Within r²SCAN+rVV10 on rev-vdW-DF2 geometries, an ordered monolayer of the alcohol C4H10O (R-OH → RO* + ½ H2, R = butyl) on bare Rh(111) (remark: not checked against measurements; a small difference, which magnifies errors) is found to have a reaction energy per added molecule (on going from 4.02 to 4.60 per nm², negative if favourable) of 0.0 eV and a reaction energy per added molecule (on going from 4.60 to 5.36 per nm², negative if favourable) of -0.3 eV.
An ordered monolayer of the phosphonic acid C6H7O3P (R-PO(OH)2 → RPO3H* + H*, R = phenyl, H* on a surface anion) on bare rutile GeO2(110) was studied in rev-vdW-DF2 (remark: not checked against measurements; sensitive to the slab's thickness; a small difference, which magnifies errors; at one density or more, a proton has passed between the heads, so the equation gives their average form), where its reaction energy per added molecule (on going from 2.80 to 3.74 per nm², negative if favourable) equals -1.6 eV.
Within rev-vdW-DF2, an ordered monolayer of the carboxylic acid C5H10O2 (R-COOH → RCOO* + ½ H2, R = butyl) on bare Al(111) (remark: not checked against measurements; a thicker slab binds a little more weakly; a small difference, which magnifies errors) is found to have a reaction energy per added molecule (on going from 3.63 to 4.15 per nm², negative if favourable) of -1.7 eV and a reaction energy per added molecule (on going from 4.15 to 4.84 per nm², negative if favourable) of -2.0 eV.
An ordered monolayer of the amine C18H39N (R-NH2 → RNH2*, R = octadecyl) on unfunctionalized RuO2(110) was studied in r²SCAN+rVV10 on rev-vdW-DF2 geometries (remark: not checked against measurements; r2SCAN+rVV10's magnetism here may be an artefact; a small difference, which magnifies errors; at one density or more, without spin, though the layer may be magnetic), where its reaction energy per added molecule (on going from 2.55 to 3.40 per nm², negative if favourable) equals -2.9 eV and its reaction energy per added molecule (on going from 3.40 to 5.10 per nm², negative if favourable) equals -1.5 eV.
An ordered monolayer of the alcohol C12H26O (R-OH → RO* + H*, R = dodecyl, H* on a surface anion) on bare tetragonal SrTiO3(001), SrO-ended was studied in r²SCAN+rVV10 on rev-vdW-DF2 geometries (remark: not checked against measurements; a small difference, which magnifies errors), where its reaction energy per added molecule (on going from 3.30 to 4.95 per nm², negative if favourable) equals -2.2 eV.
An ordered monolayer of the phosphonic acid C8H19O3P (R-PO(OH)2 → RPO3H* + ½ H2, R = octyl) on bare NiAl(110) was studied in rev-vdW-DF2 (remark: not checked against measurements; a small difference, which magnifies errors), where its reaction energy per added molecule (on going from 3.46 to 4.33 per nm², negative if favourable) equals -3.4 eV.
Within rev-vdW-DF2, an ordered monolayer of the thiol C8H18S (R-SH → RS* + ½ H2, R = octyl) on bare β-Mo2N(001) (remark: not checked against measurements; r2SCAN+rVV10's magnetism here may be an artefact; the uncoated surface has a lower, rebuilt form; a small difference, which magnifies errors) is found to have a reaction energy per added molecule (on going from 3.69 to 5.54 per nm², negative if favourable) of -2.2 eV.
Within rev-vdW-DF2, an ordered monolayer of the phosphonic acid C11H26NO3P (R-PO(OH)2 → RPO3H* + H*, R = 11-aminoundecyl, H* on a surface anion) on unfunctionalized GaN(10-10) (remark: not checked against measurements; a small difference, which magnifies errors; at one density or more, protons moved, so the layer isn't quite the equation's product) is found to have a reaction energy per added molecule (on going from 2.43 to 3.04 per nm², negative if favourable) of -6.4 eV and a reaction energy per added molecule (on going from 3.04 to 4.06 per nm², negative if favourable) of -2.8 eV.
An ordered monolayer of the carboxylic acid C13H26O2 (R-COOH → RCOO* + H*, R = dodecyl, H* on a surface anion) on pristine (110) surface of rutile SnO2 was studied in optB88-vdW on rev-vdW-DF2 geometries (remark: not checked against measurements; sensitive to the slab's thickness; a small difference, which magnifies errors), where its reaction energy per added molecule (on going from 2.33 to 3.11 per nm², negative if favourable) equals -3.3 eV.
Within BEEF-vdW on rev-vdW-DF2 geometries, an ordered monolayer of the thiol C7H8S (R-SH → RS* + H*, R = benzyl, H* on a surface anion) on bare α-Al2O3(0001) (remark: not checked against measurements; a small difference, which magnifies errors) is found to have a reaction energy per added molecule (on going from 2.56 to 3.41 per nm², negative if favourable) of -0.9 eV and a reaction energy per added molecule (on going from 3.41 to 5.11 per nm², negative if favourable) of -1.0 eV.
Within optB88-vdW on rev-vdW-DF2 geometries, an ordered monolayer of the carboxylic acid C5H10O2 (R-COOH → RCOO* + ½ H2, R = butyl) on unfunctionalized TiC(100) (remark: not checked against measurements; a small difference, which magnifies errors) is found to have a reaction energy per added molecule (on going from 3.57 to 4.29 per nm², negative if favourable) of -1.4 eV and a reaction energy per added molecule (on going from 4.29 to 5.36 per nm², negative if favourable) of -1.4 eV.
Within BEEF-vdW on rev-vdW-DF2 geometries, an ordered monolayer of the phosphonic acid C6H2F5O3P (R-PO(OH)2 → RPO3H* + ½ H2, R = pentafluorophenyl) on unfunctionalized RuAl(110) (remark: not checked against measurements; r2SCAN+rVV10's magnetism here may be an artefact; a small difference, which magnifies errors) is found to have a reaction energy per added molecule (on going from 2.66 to 3.19 per nm², negative if favourable) of -2.7 eV and a reaction energy per added molecule (on going from 3.19 to 3.99 per nm², negative if favourable) of -2.1 eV.